Simulation summary

AgIn₄AlSe₈ [#111] / PBEsol (remark: doubtful) / reciprocal of the direction-averaged inverse hole effective mass: 0.943 m₀
Ti₆LiAs₂ [#189] / PBEsol / near-Fermi-level density of states (DOS, window half-width ≈ 0.2 eV): 0.994 states/eV per atom / modulus of rigidity (Hill average): 71.76 GPa / Young's modulus E in the Hill approximation: 181.3 GPa / elastic modulus C11: 227.3 GPa / elastic modulus C12: 81.21 GPa / elastic modulus C13: 92.67 GPa
Ti6RhTe2 [P-62m] / PET-OMat-S (machine-learned potential) / ΔHf: -0.47 eV per atom
Pd5SnSe2 [I4/mmm], -3% biaxial strain in the (001) plane / GAM / near-Fermi-level density of states (DOS, window half-width ≈ 0.2 eV): 0.341 states/eV per atom
SrCaHg2Sn2 [P3m1] / PET-OMAD-S (machine-learned potential) / ΔHf: -0.63 eV per atom
Ba3SrSn2S8 [C2] / MACE-MPA-0 (machine-learned potential) / transverse acoustic velocity vT in polycrystalline form: 1.921 km s⁻¹ / elastic-constant Debye temperature TD: 204.1 K
Ru2Ge3 [P-4c2], at 3 GPa / r2SCAN (remark: without LO-TO splitting) / maximum zone-center phonon frequency (no LO-TO splitting): 334 cm⁻¹
Ba2CN2BrCl [Cm] / SevenNet-0+D3(BJ) (machine-learned potential) / average volume per atom: 25.8 Å3/atom
FeZn₅ [#155] / r2SCAN (remark: not the ground state) / net magnetization: 0.44 μ_B/atom
Nb₂PtAl₃ [#65], +2% biaxial strain in the (001) plane / PBEsol / near-Fermi-level density of states (DOS, window half-width ≈ 0.2 eV): 0.420 states/eV per atom / ΔE vs. the undeformed cell: 9.675 meV per atom / avg. in-plane stress (+ = tension): 4.350 GPa
WPt₂Ni [#47] / PBEsol / compression modulus: 298 GPa
MgZnTe₂ [#26] / PBEsol / average volume per atom: 30.6 Å3/atom